DFT (r2SCAN) predicts that Fe2ZrSi in Fm-3m has a ΔE(VB1–VB2) of 0.00 eV. r2SCAN+rVV10 predicts that C₇H₅FN₂S in No. 14 has a ΔE(VB1–VB2) of 0.00 eV. r2SCAN+rVV10 gives C14H10BrN3O3 in P1 a ΔE(VB1–VB2) of 0.16 eV. r2SCAN+rVV10 predicts that C₃₀H₃₄O₈ in No. 5 has a ΔE(VB1–VB2) of 0.02 eV. r2SCAN+rVV10 gives C₁₄H₂₆N₂O₁₀ in No. 1 a ΔE(VB1–VB2) of 0.03 eV. r2SCAN+rVV10 gives NaCd₂InTe₄ in No. 121 a ΔE(VB1–VB2) of 0.05 eV. r2SCAN+rVV10 predicts that BaAgAuGeS₄ in No. 5 has a ΔE(VB1–VB2) of 1.56 eV. r2SCAN+rVV10 gives K₂BaSiTe₄ in No. 121 a ΔE(VB1–VB2) of 0.19 eV. DFT (r2SCAN) gives RbK3F4 in Cmmm a ΔE(VB1–VB2) of 0.00 eV. r2SCAN+rVV10 predicts that Sr2BiI in R-3m has a ΔE(VB1–VB2) of 0.00 eV. DFT (r2SCAN) gives KErMo2O8 in Pbcn a ΔE(VB1–VB2) of 0.00 eV. r2SCAN+rVV10 gives Ba₂CaGa₂As₄ in No. 12 a ΔE(VB1–VB2) of 0.23 eV.